Calculated properties

formula	system	functional	remark	solute segregation energy to the lowest-energy site from a substitutional site in bulk Ir (negative if bound) [eV]
Mn at the Σ5 (210)[001] symmetric tilt grain boundary in fcc Ir	one solute atom per 0.83 nm²	DFT-PBEsol	the same calculation in r2SCAN missed its lab check	0.23